The (012) surface of VSi2 (F222) was studied in r2SCAN, where its work function equals 4.46 eV. Experimentally, VSi2 (P6222) has a work function of 3.2 eV (298 K). The (010) surface of ZrW2N4 (Pnnm) was studied in r2SCAN, where its work function equals 2.35 eV. Within r2SCAN, the (110) surface plane of tungsten boride (WB₂) (Pmmn, #59) is found to have a work function of 4.69 eV. intermetallic BaHgSn (101̄2) (P6₃/mmc, #194) was studied in r2SCAN, where its work function equals 3.26 eV. The (001) surface plane of yttrium aluminum boride (YAlB₄) (Cmmm, #65) was studied in r2SCAN, where its work function equals 3.14 eV. intermetallic LiAuZn₂ (211) (Fm3̄m, #225) was studied in r2SCAN, where its work function equals 4.04 eV. Within r2SCAN, delta′-Al₃Li (110) is found to have a work function of 3.96 eV. The (01-18) surface of YB (R-3m) was studied in r²SCAN+D4, where its work function equals 2.83 eV. The (110) surface of CuZnS2 (I-42d) was studied in r2SCAN, where its work function equals 6.05 eV. Within r2SCAN, intermetallic Cu₄In₂Sn (110) (Cmcm, #63) is found to have a work function of 4.41 eV. Within r2SCAN, the (31-1) surface of Zr3NbN4 (C2/m) is found to have a work function of 2.31 eV. The (104) surface of Nb3Cu (P4/nmm) was studied in r2SCAN, where its work function equals 4.44 eV. The (112̄4) surface plane of tantalum molybdenum arsenide (TaMoAs₂) (P6̄m2, #187) was studied in r2SCAN, where its work function equals 4.25 eV. intermetallic WFe₂Zn (331) (Fm3̄m, #225) was studied in r2SCAN, where its work function equals 4.54 eV. The (112̄1) surface plane of palladium phosphide (PdP) (P6₃/mmc, #194) was studied in r2SCAN, where its work function equals 5.01 eV. The (105) surface plane of barium palladium germanide (BaPd₂Ge₂) (I4/mmm, #139) was studied in PBEsol, where its work function equals 3.10 eV. intermetallic Rb₃Au₃Zn₄ (101̄2) (P3̄m1, #164) was studied in LDA, where its work function equals 3.39 eV. Within r²SCAN+rVV10, the (100) surface plane of barium antimonide (Ba₃Sb) (C2/m, #12) is found to have a work function of 2.68 eV. Within r2SCAN, AuCu3-type Ga₃Sc (111) is found to have a work function of 4.27 eV. The (101) surface plane of iridium aluminum silicide (IrAlSi) (Cmce, #64) was studied in r2SCAN, where its work function equals 4.57 eV. Within r²SCAN+rVV10, the (110) surface of CoAsTe (Pmn21) (no spin) is found to have a work function of 4.77 eV. intermetallic NaCu₂Ga₈ (102) (I4/mmm, #139) was studied in r2SCAN, where its work function equals 4.06 eV. Within r2SCAN, the (041) surface of Mn2Pd5Sn (Pbam) is found to have a work function of 4.62 eV. Within r2SCAN, rocksalt ScO (311) is found to have a work function of 2.86 eV.